Computed values

When tetragonal Zn4Au8Ca [No. 139] is calculated with DFT (r2SCAN), the mean imaginary dielectric constant ε₂ due to interband transitions at wavelengths of 800 to 2500 nm is 52.